First-principles data

Pt5CuGa2 (space group I4/mmm, #139) was studied in r2SCAN meta-GGA, where its magnetic moment equals 0.00 μB/atom.

Within r2SCAN meta-GGA, Rb3NiO3 (space group Amm2) is found to have a calculated least direct gap of 0.81 eV.